Calculated properties

Q: What does DFT-PBEsol give for HfTiO4 [Pc]?
A: The calculated band gap is 3.1 eV.
Experimentally, HfTiO4 (orthorhombic, Pbcn) has an optical gap of 3.42 eV (film, annealed, indirect allowed transition, XPS Hf:Ti 0.38:0.62, optical absorption).

Q: What does DFT (r2SCAN) give for C2GeSi7Sn2 [Cm, no. 8]?
A: The density of states N(E) averaged over approximately EF ± 0.4 eV is 0.150 states/eV per atom.